- monoclinic Bi5Ag2Sr5 [C2/m]: r2SCAN+rVV10 net magnetic moment μ 0.00 μB/atom
- orthorhombic Pt2Ni4W3 [Cmcm], neutral Ni vacancy defect (VNi): DFT (r2SCAN) total magnetic moment change ΔM upon vacancy formation 0.00 Bohr magnetons
- zinc-blende InN(331) surface: r2SCAN+rVV10 surface energy per unit area 2.04 J/m2
- tetragonal Co8Mn [I4/mmm]: DFT (r2SCAN) volumetric mass density 8.73 g/cc, atomisation energy per atom 4.54 eV/atom, N(E_F) 0.58 per eV per atom